DFT results

[DFT (PBEsol)] V4FeCo5Al2 [No. 139]: V2Fe3Al–V2Co3Al mixing energy (P4/mmm endmembers as reference) = -1.792 meV per atom, Hill-averaged Poisson ratio = 0.321, longitudinal sound velocity v_l (polycrystalline) = 6.679 km s⁻¹, polycrystalline shear wave velocity = 3.430 km s⁻¹, θ_D from elastic constants = 506.3 K